Simulation summary

[hybrid DFT (HSE06)] C2 P2 Ti3 V1 (P-3m1) (remark: doubtful: it includes the strain energy of another functional's geometry): ΔHf = -1.1 eV atom⁻¹
[revTPSS] Cl2 O1 Se1 (Pca2_1) (remark: doubtful: it includes the strain energy of another functional's geometry): ΔHf = -0.4 eV atom⁻¹
[MACE-MPA-0 (machine-learned potential)] Hg2 Mn3 Se4 Te1 (Imm2): ΔHf = -0.3 eV atom⁻¹
[DFT (r2SCAN)] V5MnNi4 (P4/mmm) (remark: doubtful): ΔHf = -0.1 eV atom⁻¹
[WC] Ag2 Hg1 S3 Se1 Sn1 (Pc) (remark: doubtful: it includes the strain energy of another functional's geometry): ΔHf = -0.2 eV atom⁻¹
[DFT (r2SCAN)] Ag1 Ca4 Ge1 N2 (Amm2): ΔHf = -0.8 eV atom⁻¹
[RPA@r2SCAN] Al2 Ba1 O6 Zr1 (R-3): ΔHf = -3.3 eV atom⁻¹
[DFT (PBEsol)] Co7 Mo1 (Pmmm): ΔHf = 0.1 eV atom⁻¹